DFT results

1. OH-terminated amorphous SiO2 (4.1 OH nm⁻²), reaction [C7H17NO2Si]H* + MoCl5 → [C7H17NO2Si]MoCl4* + HCl at a full inhibitor layer of (3-aminopropyl)triethoxysilane (bound by APTES + H* → SiC7H18NO2* + C2H6O; 1.4 per nm²), 1.45 nm² of surface per supercell: optB88-vdW//r2SCAN+rVV10 (remark: not checked against measurements; one patch of a glass that a learned potential made; the slab has a lower form) reaction energy (from the separated reactants to the adsorbed products) -0.71 eV
2. reaction Ru(Me-amd)2(CO)2* + O* → Ru(CH3NC(CH2)NCH3)(Me-amd)(CO)2* + OH* on Ru(10-11), Me-amd: N,N'-dimethylacetamidinate: rev-vdW-DF2 (remark: this method missed its lab check; the barrier may be too low, as DFT didn't follow the whole path) activation barrier from the separately adsorbed reactants 1.20 eV
3. gaseous MoCl2(CO)⁻, quartet, anion of: carbonyldichloromolybdenum: B2GP-PLYP-D3(BJ)//ωB97X-D3(BJ) electronic energy of the doublet relative to the quartet 0.02 eV
4. yttrium aluminum nitride YAl3N4 (Cm), point defect Cu_i, ordered alloy: DD-RSH-CAM (remark: this charge state isn't settled) distance from the Cu atom to its nearest neighbour, N (charge +3) 1.89 Å, distance from the Cu atom to its nearest neighbour, N (charge +1) 1.84 Å, distance from the Cu atom to its nearest neighbour, N (charge -1) 2.21 Å